compound & symmetry & system & method & remark & result \\
\hline
HfSn2Se6 (hafnium tin selenide) & R-3 & under uniaxial strain of +3.6% in the [11-20] direction, other dimensions fixed & BEEF-vdW & - & calculated E_gap 0.23 eV \\
KAu2SbSe4 & I-42m & - & PET-OMat-S (machine-learned potential) & without LO-TO splitting & ω_max(Γ) 183 cm-1 \\